DFT results

Task: estimate the band alignment in G0W0 (on r²SCAN's bands) result for GeSe3(100) surface (P21/m) (remark: about 0.5 eV less on a face of like energy; the crystal distorts in a learned potential).
Answer: height of the G0W0 conduction band minimum above the proton reduction level at pH 7 -0.36 eV and limiting driving force for water splitting at pH 7 on the most stable surface (G0W0) -0.36 eV

Task: estimate the band alignment in G0W0 (on r²SCAN's bands) result for the (100) surface of Na3SbSe3 (P213) (remark: about 0.6 eV less on a face of like energy).
Answer: height of the G0W0 conduction band minimum above the proton reduction level at pH 7 1.49 eV

Q: What does band alignment in G0W0 (on r²SCAN's bands) give for InGeO3(0001) surface (P-31m) (remark: about 0.5 eV less on a face of like energy)?
A: The height of the G0W0 conduction band minimum above the proton reduction level at pH 7 is -0.08 eV and the limiting driving force for water splitting at pH 7 on the most stable surface (G0W0) is -0.08 eV.

Q: What does band alignment in G0W0 (on r²SCAN's bands) give for the (101) surface plane of indium titanium oxide In2TiO5 (Pnma)?
A: The height of the G0W0 conduction band minimum above the proton reduction level at pH 7 is -0.13 eV, the hole driving force for water oxidation (G0W0, pH 7) is 2.76 eV and the limiting driving force for water splitting at pH 7 on the most stable surface (G0W0) is -0.13 eV.